Computed values

orthorhombic Sr3ReN4 in Fmm2, orthorhombic; DFT-r2SCAN; formation energy per atom -0.83 eV atom⁻¹
hexagonal LaPdP in P6_3/mmc, hexagonal; DFT-r2SCAN; formation energy per atom -1.44 eV atom⁻¹
trigonal Bi2Mg4O9 in P-3c1, trigonal; r2SCAN0; formation energy per atom -2.00 eV atom⁻¹
orthorhombic ZnBe2Se3 in Imm2, orthorhombic; r2SCAN+rVV10; formation energy per atom -0.89 eV atom⁻¹
cubic ordered ZnTe0.25Se0.75 in P-43m, cubic; r2SCAN+rVV10; formation energy per atom -0.73 eV atom⁻¹
orthorhombic NaTi2O4 in Pnma, orthorhombic; DFT-r2SCAN; formation energy per atom -3.03 eV atom⁻¹
orthorhombic Mg5VN5 in Pbcm, orthorhombic; DFT-r2SCAN; formation energy per atom -1.03 eV atom⁻¹
NaAuO2 in Cmcm; DFT-r2SCAN; formation energy per atom -0.85 eV atom⁻¹
orthorhombic Hf2Sb3Te in Pnnm, orthorhombic; r2SCAN+rVV10; formation energy per atom -0.51 eV atom⁻¹
monoclinic Cu2CdGeSe2S2 in C2, monoclinic; DFT-r2SCAN; formation energy per atom -0.47 eV atom⁻¹
rhombohedral CuInAl4S8 in R3m, rhombohedral; DFT-r2SCAN; formation energy per atom -1.06 eV atom⁻¹
rhombohedral K2Ta15O32 in R-3, rhombohedral; DFT-r2SCAN; formation energy per atom -2.92 eV atom⁻¹